First-principles data

1. tetragonal Sr2CaNBi [P4/mmm, no. 123]: SevenNet-0+D3(BJ) (machine-learned potential) elastic Debye temperature 240.9 K
2. Rb2CaZn2S4 [C2/m]: PBEsol elastic Debye temperature 269.6 K
3. ZnCdTe2 [P-4m2]: PBEsol elastic Debye temperature 187.3 K
4. monoclinic Sn4Hg2La3 [C2/m, no. 12]: r2SCAN elastic Debye temperature 211.3 K
5. Ir2Ni [Cmcm]: r2SCAN elastic Debye temperature 414.9 K
6. rhombohedral GaTi2N [R-3m, no. 166]: r2SCAN elastic Debye temperature 601.0 K
7. orthorhombic AlGaPSb [Pmc21, no. 26], lattice parameters set to GaAlAsSb values: r2SCAN elastic Debye temperature 347.1 K
8. triclinic GaKBr6 [P1, no. 1]: PBEsol elastic Debye temperature 69.69 K
9. orthorhombic NiLi2Sr [Cmcm, no. 63], lattice parameters set to SrLi2Pd values: PBEsol elastic Debye temperature 248.6 K
10. Ga3AlNP3 [Amm2]: SevenNet-0 (machine-learned potential) elastic Debye temperature 354.2 K
11. tetragonal ZrSiSe4 [I41/amd, no. 141]: r2SCAN elastic Debye temperature 303.6 K
12. MgCdHgSe3 [C2221], on the lattice of MgCdHgS3: r2SCAN elastic Debye temperature 172.5 K
13. tetragonal In2B2PSb3 [P-4m2, no. 115]: PBEsol elastic Debye temperature 267.9 K
14. monoclinic Ga3Sc6Cd2Mg [C2/m, no. 12]: PBEsol elastic Debye temperature 345.9 K
15. orthorhombic AgYBaTe3 [Cmcm, no. 63]: PBEsol elastic Debye temperature 188.2 K
16. triclinic Au3ScO6 [P-1, no. 2]: PBEsol elastic Debye temperature 292.1 K